First-principles data

formula; case; theory; formed Si-O bond length in the final state (FS) [angstrom]; formed H-O bond length in the final state (FS) [angstrom]
low-quartz SiO₂(0001) with 9.7 geminal silanols per nm²; "reaction O-H* + Si2Cl6 → O-Si(SiCl3)Cl2* + HCl (first ligand exchange; SiCl3 = trichlorosilyl), 1.44 nm² surface cell"; r2SCAN+rVV10; 1.62; 0.97